Computed values

Task: estimate the r2SCAN+rVV10 result for Rb2Pb2BiSb in P3m1, no. 156.
Answer: formation energy relative to the convex hull 16 meV/atom, energy of cohesion 2.58 eV atom⁻¹, mass per unit volume 6.25 g cm⁻³ and heat of formation with spin-orbit effects included -0.382 eV atom⁻¹